Relaxed structures from a DFT study of the etch step (*N)(*O)2Si(NH2) + HF(g) → (*N)(*O)SiF(NH2) + *OH (HF breaking the Si-O back bond, with a neighbouring group of the surface as the proton's relay) on amorphous Si2N2O with 1.7 NH2, 3.4 OH and 3.4 NH per nm²

They can include metastable forms, forms that only their symmetry keeps from distorting, and reference structures, such as a clean host or a free molecule. Many lattices were held, and may come from another functional. Learned potentials proposed many of the starting structures, and made any amorphous part.

A slab (1 F, 25 H, 38 N, 18 O and 35 Si atoms), relaxed in r2SCAN+rVV10 with the first 43 atoms held:
117
Lattice="10.922 0 0 0.0679 10.7905 0 0 0 25" pbc="T T F"
H 0.708 9.594 6
H 10.115 7.177 6.79
N 0.896 10.101 6.853
H 7.609 5.787 6.981
H 4.85 7.588 7.139
H 3.106 3.447 7.18
H 0.412 4.178 7.151
H 6.426 8.573 7.28
H 3.903 5.499 7.486
H 7.761 3.693 7.649
O 9.733 1.228 7.785
H 4.053 0.94 7.923
N 7.094 8.241 7.956
Si 10.594 10.637 7.956
N 2.712 3.195 8.079
Si 4.576 6.609 8.206
Si 7.427 6.565 8.23
Si 10.137 7.73 8.165
N 9.49 9.339 8.226
N 7.232 0.273 8.261
Si 1.631 9.395 8.302
H 3.095 9.39 8.338
N 7.762 3.069 8.437
Si 1.142 3.917 8.402
H 6.286 0.528 8.525
Si 8.35 1.501 8.583
N 0.922 7.84 8.628
Si 3.59 1.934 8.909
Si 7.85 9.495 8.861
N 6.018 6.035 9.082
N 8.939 6.819 9.06
N 0.775 10.541 9.269
N 3.588 7.161 9.469
O 0.424 2.97 9.571
N 1.164 5.246 9.554
Si 1.85 6.815 9.665
O 4.874 2.335 9.835
O 2.588 1.441 10.069
Si 8.107 3.356 10.133
N 8.503 1.684 10.305
N 9.365 4.446 10.44
Si 9.002 6.091 10.548
Si 0.161 4.258 10.594
Si 1.458 0.439 10.61
N 7.657 9.652 10.608
Si 6.163 5.465 10.729
N 6.688 3.827 10.953
Si 7.772 0.531 11.247
Si 3.831 7.169 11.189
Si 5.572 2.563 11.284
O 10.336 6.606 11.293
N 2.101 7.253 11.348
O 2.451 10.031 11.269
N 7.522 6.307 11.393
O 4.791 5.879 11.496
N 0.435 1.038 11.891
N 6.261 1.096 11.94
O 4.391 8.361 12.147
Si 1.804 8.777 12.068
N 0.134 9.106 12.072
O 4.616 3.35 12.316
N 0.415 4.018 12.325
Si 7.963 9.207 12.316
N 8.799 10.727 12.531
Si 10.423 7.64 12.555
Si 10.467 10.61 12.686
Si 0.825 2.416 12.875
Si 8.001 6.415 13.038
N 8.823 7.914 12.973
N 2.451 2.236 13.326
Si 5.909 0.167 13.41
N 6.627 9.332 13.399
Si 3.675 3.377 13.601
Si 10.742 5.076 13.717
N 0.361 6.744 13.708
N 2.308 8.674 13.719
Si 3.982 8.971 13.662
N 4.301 10.685 13.731
N 8.98 5.156 13.763
O 3.19 4.827 14.105
O 10.905 2.138 14.274
N 6.866 6.464 14.302
O 10.716 10.459 14.311
Si 3.236 1.121 14.4
O 6.593 1.007 14.646
Si 6.456 8.12 14.716
Si 1.372 7.673 14.782
N 4.365 2.424 14.892
O 6.851 3.692 14.854
Si 7.706 5.086 15.001
N 4.783 8.233 14.964
N 0.618 4.563 15.146
Si 0.321 0.862 15.247
Si 6.024 2.374 15.305
H 4.259 7.49 15.426
N 2.019 0.662 15.502
H 0.36 3.662 15.52
Si 2.25 5.017 15.464
H 10.763 9.068 15.55
N 2.356 6.681 15.784
O 0.516 8.48 15.915
O 7.409 8.459 15.993
H 2.282 10.716 16.173
H 7.498 9.372 16.31
H 3.358 3.383 16.411
N 8.091 5.3 16.64
O 10.534 0.953 16.681
O 2.825 4.14 16.705
H 9.6 0.693 16.804
H 2.197 6.913 16.76
H 8.267 6.266 16.901
N 6.335 2.185 17.024
H 7.323 1.075 17.121
H 8.802 4.707 17.05
F 7.961 0.27 17.157
H 6.664 3.042 17.463
H 5.545 1.85 17.569

A slab (1 F, 25 H, 38 N, 18 O and 35 Si atoms), relaxed in r2SCAN+rVV10 with the first 43 atoms held:
117
Lattice="10.922 0 0 0.0679 10.7905 0 0 0 25" pbc="T T F"
H 0.708 9.594 6
H 10.115 7.177 6.79
N 0.896 10.101 6.853
H 7.609 5.787 6.981
H 4.85 7.588 7.139
H 3.106 3.447 7.18
H 0.412 4.178 7.151
H 6.426 8.573 7.28
H 3.903 5.499 7.486
H 7.761 3.693 7.649
O 9.733 1.228 7.785
H 4.053 0.94 7.923
N 7.094 8.241 7.956
Si 10.594 10.637 7.956
N 2.712 3.195 8.079
Si 4.576 6.609 8.206
Si 7.427 6.565 8.23
Si 10.137 7.73 8.165
N 9.49 9.339 8.226
N 7.232 0.273 8.261
Si 1.631 9.395 8.302
H 3.095 9.39 8.338
N 7.762 3.069 8.437
Si 1.142 3.917 8.402
H 6.286 0.528 8.525
Si 8.35 1.501 8.583
N 0.922 7.84 8.628
Si 3.59 1.934 8.909
Si 7.85 9.495 8.861
N 6.018 6.035 9.082
N 8.939 6.819 9.06
N 0.775 10.541 9.269
N 3.588 7.161 9.469
O 0.424 2.97 9.571
N 1.164 5.246 9.554
Si 1.85 6.815 9.665
O 4.874 2.335 9.835
O 2.588 1.441 10.069
Si 8.107 3.356 10.133
N 8.503 1.684 10.305
N 9.365 4.446 10.44
Si 9.002 6.091 10.548
Si 0.161 4.258 10.594
Si 1.456 0.442 10.61
N 7.678 9.663 10.607
Si 6.161 5.469 10.73
N 6.685 3.83 10.956
Si 3.827 7.185 11.187
Si 7.765 0.539 11.256
Si 5.554 2.576 11.297
O 10.341 6.61 11.281
N 2.097 7.26 11.344
O 2.449 10.039 11.272
N 7.521 6.313 11.387
O 4.802 5.91 11.506
N 0.439 1.043 11.898
N 6.257 1.106 11.96
O 4.359 8.395 12.135
Si 1.806 8.785 12.07
N 0.131 9.115 12.076
O 4.575 3.396 12.288
N 0.438 4.009 12.317
Si 7.958 9.19 12.303
Si 10.429 7.64 12.546
N 8.785 10.732 12.563
Si 10.469 10.617 12.693
Si 0.864 2.413 12.885
Si 8.006 6.406 13.028
N 8.831 7.909 12.967
N 6.593 9.265 13.335
Si 5.922 0.137 13.421
N 2.483 2.218 13.357
Si 3.689 3.383 13.622
Si 10.746 5.076 13.685
N 8.994 5.15 13.721
N 0.377 6.738 13.682
N 2.3 8.684 13.724
Si 3.973 8.979 13.667
N 4.335 10.683 13.797
O 3.18 4.801 14.203
O 0.014 2.135 14.282
N 6.899 6.442 14.315
O 10.726 10.479 14.326
H 7.684 0.921 14.397
Si 3.307 1.153 14.468
O 6.76 0.814 14.67
Si 6.437 8.084 14.675
Si 1.37 7.661 14.775
N 4.459 2.438 14.858
N 4.768 8.181 14.935
O 6.987 3.664 14.982
Si 7.797 5.091 15.024
N 0.549 4.57 15.136
Si 0.389 0.868 15.249
H 4.219 7.461 15.403
N 2.067 0.665 15.537
H 0.251 3.7 15.548
Si 2.161 4.985 15.524
H 10.772 9.084 15.489
Si 5.726 3.03 15.828
N 2.333 6.669 15.796
O 0.475 8.461 15.886
O 7.361 8.517 15.96
H 2.272 0.004 16.278
H 7.196 9.416 16.267
H 5.059 5.219 16.355
N 8.264 5.405 16.618
H 9.636 0.778 16.735
O 10.579 0.954 16.691
O 2.507 4.083 16.808
N 5.143 4.328 16.838
H 8.719 6.291 16.801
H 2.132 6.911 16.763
F 6.23 2.011 16.94
H 3.477 4.07 17.043
H 8.666 4.669 17.182
H 5.743 4.497 17.639

A slab (1 F, 25 H, 38 N, 18 O and 35 Si atoms), relaxed in r2SCAN+rVV10 with the first 43 atoms held:
117
Lattice="10.922 0 0 0.0679 10.7905 0 0 0 25" pbc="T T F"
H 0.708 9.594 6
H 10.115 7.177 6.79
N 0.896 10.101 6.853
H 7.609 5.787 6.981
H 4.85 7.588 7.139
H 3.106 3.447 7.18
H 0.412 4.178 7.151
H 6.426 8.573 7.28
H 3.903 5.499 7.486
H 7.761 3.693 7.649
O 9.733 1.228 7.785
H 4.053 0.94 7.923
N 7.094 8.241 7.956
Si 10.594 10.637 7.956
N 2.712 3.195 8.079
Si 4.576 6.609 8.206
Si 7.427 6.565 8.23
Si 10.137 7.73 8.165
N 9.49 9.339 8.226
N 7.232 0.273 8.261
Si 1.631 9.395 8.302
H 3.095 9.39 8.338
N 7.762 3.069 8.437
Si 1.142 3.917 8.402
H 6.286 0.528 8.525
Si 8.35 1.501 8.583
N 0.922 7.84 8.628
Si 3.59 1.934 8.909
Si 7.85 9.495 8.861
N 6.018 6.035 9.082
N 8.939 6.819 9.06
N 0.775 10.541 9.269
N 3.588 7.161 9.469
O 0.424 2.97 9.571
N 1.164 5.246 9.554
Si 1.85 6.815 9.665
O 4.874 2.335 9.835
O 2.588 1.441 10.069
Si 8.107 3.356 10.133
N 8.503 1.684 10.305
N 9.365 4.446 10.44
Si 9.002 6.091 10.548
Si 0.161 4.258 10.594
Si 1.461 0.438 10.604
N 7.65 9.644 10.597
Si 6.16 5.451 10.732
N 6.681 3.816 10.949
Si 7.77 0.521 11.231
Si 3.838 7.151 11.176
O 2.467 10.029 11.239
Si 5.573 2.549 11.299
O 10.352 6.598 11.276
N 2.109 7.249 11.343
N 7.521 6.272 11.435
O 4.776 5.842 11.491
N 0.437 1.036 11.884
N 6.276 1.087 11.933
Si 1.821 8.782 12.042
O 4.436 8.352 12.086
N 0.154 9.111 12.065
N 0.437 4.025 12.313
Si 7.966 9.203 12.305
O 4.694 3.276 12.441
Si 10.447 7.636 12.536
N 8.799 10.724 12.505
Si 10.459 10.608 12.658
Si 0.832 2.419 12.861
N 8.847 7.914 12.93
Si 8.015 6.401 13.082
N 2.447 2.211 13.312
Si 5.909 0.181 13.396
N 6.633 9.351 13.386
Si 4.032 8.964 13.596
Si 3.715 3.283 13.705
Si 10.839 5.098 13.7
N 0.445 6.762 13.671
N 2.36 8.687 13.673
N 4.289 10.678 13.671
N 9.106 5.274 13.858
O 10.877 2.157 14.242
O 3.291 4.755 14.201
O 10.638 10.471 14.302
Si 3.143 1.034 14.387
N 7.074 6.614 14.486
O 6.545 0.982 14.689
Si 1.463 7.676 14.732
Si 6.478 8.227 14.77
N 4.797 8.206 14.893
N 4.222 2.279 15.028
N 0.698 4.564 15.125
Si 0.252 0.885 15.217
H 0.062 9.227 15.338
Si 8.36 5.788 15.389
H 4.282 7.475 15.378
N 1.915 0.583 15.472
Si 2.309 5.008 15.514
H 0.343 3.735 15.577
Si 5.546 1.577 15.817
N 2.402 6.688 15.767
O 0.579 8.542 15.809
H 9.969 7.447 16.087
O 7.181 8.821 16.115
H 2.185 10.649 16.153
H 7.342 3.944 16.29
O 7.995 4.636 16.441
N 9.175 6.898 16.41
H 7.937 8.261 16.426
F 6.306 2.725 16.635
H 3.304 3.386 16.58
H 9.483 0.964 16.665
O 10.444 0.993 16.652
H 2.321 6.973 16.737
O 2.819 4.193 16.819
N 5.069 0.35 16.871
H 5.687 10.288 16.895
H 9.401 6.508 17.316
H 4.639 0.546 17.763

A slab (1 F, 25 H, 38 N, 18 O and 35 Si atoms), relaxed in r2SCAN+rVV10 with the first 43 atoms held:
117
Lattice="10.922 0 0 0.0679 10.7905 0 0 0 25" pbc="T T F"
H 0.708 9.594 6
H 10.115 7.177 6.79
N 0.896 10.101 6.853
H 7.609 5.787 6.981
H 4.85 7.588 7.139
H 3.106 3.447 7.18
H 0.412 4.178 7.151
H 6.426 8.573 7.28
H 3.903 5.499 7.486
H 7.761 3.693 7.649
O 9.733 1.228 7.785
H 4.053 0.94 7.923
N 7.094 8.241 7.956
Si 10.594 10.637 7.956
N 2.712 3.195 8.079
Si 4.576 6.609 8.206
Si 7.427 6.565 8.23
Si 10.137 7.73 8.165
N 9.49 9.339 8.226
N 7.232 0.273 8.261
Si 1.631 9.395 8.302
H 3.095 9.39 8.338
N 7.762 3.069 8.437
Si 1.142 3.917 8.402
H 6.286 0.528 8.525
Si 8.35 1.501 8.583
N 0.922 7.84 8.628
Si 3.59 1.934 8.909
Si 7.85 9.495 8.861
N 6.018 6.035 9.082
N 8.939 6.819 9.06
N 0.775 10.541 9.269
N 3.588 7.161 9.469
O 0.424 2.97 9.571
N 1.164 5.246 9.554
Si 1.85 6.815 9.665
O 4.874 2.335 9.835
O 2.588 1.441 10.069
Si 8.107 3.356 10.133
N 8.503 1.684 10.305
N 9.365 4.446 10.44
Si 9.002 6.091 10.548
Si 0.161 4.258 10.594
Si 1.466 0.433 10.606
N 7.646 9.651 10.597
Si 6.158 5.449 10.726
N 6.68 3.817 10.95
Si 7.766 0.528 11.236
Si 3.833 7.147 11.185
O 2.47 10.023 11.249
Si 5.569 2.553 11.304
O 10.35 6.593 11.278
N 2.106 7.246 11.347
N 7.517 6.285 11.406
O 4.777 5.842 11.489
N 0.448 1.033 11.889
N 6.271 1.091 11.943
N 0.151 9.106 12.047
O 4.411 8.331 12.139
Si 1.818 8.778 12.054
N 0.428 4.016 12.317
Si 7.963 9.211 12.3
O 4.686 3.274 12.446
Si 10.441 7.638 12.53
N 8.801 10.728 12.505
Si 10.462 10.603 12.65
Si 0.836 2.414 12.875
N 8.841 7.92 12.923
Si 8.005 6.416 13.043
Si 5.896 0.185 13.406
N 2.448 2.22 13.352
N 6.625 9.356 13.372
Si 4 8.969 13.638
Si 3.739 3.277 13.735
Si 10.808 5.089 13.695
N 0.415 6.751 13.671
N 2.326 8.684 13.704
N 4.271 10.681 13.706
N 9.059 5.245 13.818
O 10.863 2.133 14.247
O 3.301 4.749 14.223
O 10.654 10.435 14.286
Si 3.13 1.05 14.437
N 6.995 6.597 14.389
O 6.527 0.953 14.721
Si 6.492 8.222 14.733
Si 1.409 7.667 14.755
N 4.804 8.264 14.959
N 4.247 2.275 15.063
N 0.677 4.56 15.121
Si 0.227 0.85 15.219
Si 8.122 5.582 15.278
H 4.32 7.487 15.406
H 10.827 9.112 15.419
N 1.889 0.613 15.515
H 0.383 3.675 15.506
Si 2.294 5.004 15.513
N 2.377 6.685 15.772
Si 5.493 1.442 15.877
O 7.247 4.393 15.911
O 0.468 8.446 15.851
O 7.315 8.748 16.038
H 2.142 0.027 16.303
H 9.851 6.892 16.282
H 7.583 3.666 16.439
H 7.932 8.075 16.396
H 4.944 10.005 16.412
N 8.968 6.436 16.499
H 9.421 0.671 16.594
O 10.348 0.93 16.622
H 3.321 3.411 16.606
H 2.287 6.955 16.746
N 4.799 0.164 16.766
O 2.778 4.186 16.826
F 6.267 2.299 16.974
H 8.994 6.048 17.431
H 4.922 0.172 17.769

A slab (1 F, 25 H, 38 N, 18 O and 35 Si atoms), relaxed in r2SCAN+rVV10 with the first 43 atoms held:
117
Lattice="10.922 0 0 0.0679 10.7905 0 0 0 25" pbc="T T F"
H 0.708 9.594 6
H 10.115 7.177 6.79
N 0.896 10.101 6.853
H 7.608 5.787 6.981
H 4.85 7.588 7.139
H 3.106 3.447 7.18
H 0.412 4.178 7.15
H 6.426 8.573 7.28
H 3.903 5.499 7.486
H 7.761 3.693 7.649
O 9.733 1.228 7.785
H 4.053 0.94 7.923
N 7.094 8.241 7.956
Si 10.594 10.637 7.956
N 2.712 3.195 8.079
Si 4.576 6.609 8.206
Si 7.427 6.565 8.23
Si 10.137 7.73 8.165
N 9.49 9.339 8.226
N 7.232 0.273 8.261
Si 1.631 9.395 8.302
H 3.095 9.39 8.338
N 7.762 3.068 8.436
Si 1.142 3.917 8.402
H 6.286 0.528 8.525
Si 8.35 1.5 8.583
N 0.922 7.84 8.628
Si 3.59 1.934 8.909
Si 7.85 9.495 8.861
N 6.018 6.035 9.082
N 8.939 6.819 9.06
N 0.775 10.541 9.269
N 3.588 7.161 9.469
O 0.424 2.97 9.571
N 1.164 5.246 9.554
Si 1.85 6.815 9.665
O 4.874 2.335 9.835
O 2.588 1.441 10.069
Si 8.107 3.356 10.133
N 8.503 1.684 10.304
N 9.365 4.446 10.44
Si 9.002 6.091 10.548
Si 0.161 4.258 10.594
Si 1.461 0.438 10.604
N 7.65 9.644 10.597
Si 6.161 5.451 10.732
N 6.681 3.816 10.949
Si 7.77 0.522 11.231
Si 3.838 7.15 11.176
O 2.467 10.029 11.239
Si 5.573 2.55 11.299
O 10.352 6.597 11.277
N 2.109 7.249 11.343
N 7.522 6.272 11.435
O 4.776 5.842 11.49
N 0.437 1.036 11.883
N 6.276 1.088 11.932
Si 1.821 8.782 12.042
O 4.436 8.352 12.087
N 0.154 9.11 12.065
N 0.437 4.025 12.314
Si 7.966 9.203 12.305
O 4.693 3.277 12.441
Si 10.447 7.636 12.536
N 8.799 10.724 12.505
Si 10.459 10.608 12.658
Si 0.832 2.419 12.861
N 8.847 7.915 12.931
Si 8.015 6.402 13.083
N 2.447 2.212 13.313
Si 5.908 0.181 13.395
N 6.633 9.351 13.385
Si 4.032 8.964 13.596
Si 3.715 3.283 13.705
Si 10.839 5.097 13.7
N 0.445 6.761 13.672
N 2.359 8.687 13.673
N 4.288 10.678 13.671
N 9.105 5.274 13.859
O 10.876 2.157 14.242
O 3.291 4.755 14.202
O 10.638 10.47 14.302
Si 3.143 1.034 14.388
N 7.074 6.616 14.486
O 6.544 0.98 14.689
Si 1.462 7.676 14.732
Si 6.478 8.228 14.769
N 4.797 8.206 14.893
N 4.222 2.279 15.029
N 0.698 4.564 15.126
Si 0.252 0.886 15.217
H 0.062 9.227 15.336
Si 8.358 5.789 15.39
H 4.282 7.475 15.377
N 1.915 0.584 15.472
Si 2.309 5.009 15.515
H 0.341 3.738 15.582
Si 5.546 1.577 15.817
N 2.402 6.688 15.767
O 0.578 8.542 15.809
H 9.971 7.445 16.088
O 7.18 8.822 16.115
H 2.185 10.649 16.152
H 7.338 3.946 16.289
O 7.991 4.638 16.442
N 9.175 6.899 16.41
H 7.938 8.263 16.425
F 6.308 2.722 16.636
H 3.301 3.388 16.586
H 9.481 0.961 16.664
O 10.443 0.993 16.651
H 2.322 6.974 16.737
O 2.819 4.197 16.822
N 5.065 0.35 16.87
H 5.686 10.289 16.897
H 9.398 6.508 17.318
H 4.632 0.546 17.759
